Calculated properties

We ran r²SCAN on C40 NbSi2 in P6222 and found that its plasma energy ħω_p along a is 3.1 eV and its plasma energy along the c axis is 4.0 eV. Experiment gives NbSi2 (P6222) a plasma energy of 2 eV (in the basal plane, optical) and a plasma energy of 2.3 eV (along c, optical). When Co3SnGe2 in P6/mmm is calculated with PBEsol with spin–orbit coupling, the plasma energy ħω_p along a is 2.5 eV and the plasma energy along the c axis is 7.9 eV.